First-principles data

crystal	space group	case	method	density of states within about 0.2 eV of the Fermi level [states/eV per atom]
Ca3Zn	#63	-	BEEF-vdW	1.119
Y3RhAgPdGa3	#174	-1.5% uniaxial strain along [11-20]	WC	0.812